Computed values

[r²SCAN+SOC] Al₃NiTa₂ [R3̄m], indium on the aluminum site, 1 in 12: substitution energy E_sub = 1.63 eV
[HSE] LaZn3Si [I4mm], neutral La-on-Zn antisite (4-fold site), 25-atom cell, from the pure elements (remark: doubtful: it includes the strain energy of another functional's geometry): E_form = 2.36 eV